Simulation summary

Task: estimate the r2SCAN+U result for the potassium strontium plutonium bromide KSr₂PuBr₈ (P2/m, monoclinic).
Answer: nearest neighbours (Pu–Br) 2.87 Å, nearest neighbours (Sr–Br) 3.00 Å and nearest neighbours (K–Br) 3.15 Å

Q: What does r²SCAN give for Cu2Au8Al (C2/m)?
A: The states at the Fermi level per eV per atom of its element (Cu 3d) is 0.11, the states at the Fermi level per eV per atom of its element (Au 5d) is 0.077 and the states at the Fermi level per eV per atom of its element (Al 3p) is 0.37.